compound, space group, case, method, remark, result
MgSn5O6, #8, -, SCAN, -, hole effective mass (harmonic mean over directions) 0.793 mₑ
NaK3H4, #47, -, DFT-LDA, -, hole effective mass (harmonic mean over directions) 0.991 mₑ; Hill shear modulus 13.34 GPa; VRH Young's modulus 32.39 GPa; νH 0.214; isotropic aggregate VP 4.796 km/s
Mg3Cd3Zn2O8, #25, under biaxial strain of +3% in the (001) plane, GGA-PBE, doubtful, hole effective mass (harmonic mean over directions) 3.620 mₑ
MgCd4S5, #82, -, r2SCAN meta-GGA, -, hole effective mass (harmonic mean over directions) 0.442 mₑ
AlB4N3As2, #8, -, rev-vdW-DF2, -, hole effective mass (harmonic mean over directions) 0.446 mₑ
Ga3AlP3As, #8, under biaxial strain of +3% in the (001) plane, DFT-LDA, -, hole effective mass (harmonic mean over directions) 0.184 mₑ; strain energy per atom 17.64 meV atom⁻¹; mean biaxial stress (tension positive) 4.456 GPa
CaSrTi2O6, P4mm, -, PBE+U, doubtful, hole effective mass (harmonic mean over directions) 1.422 mₑ
double perovskite Ca2TiSiO6, -, under biaxial strain of +1.5% in the (001) plane, r2SCAN meta-GGA, doubtful, hole effective mass (harmonic mean over directions) 1.078 mₑ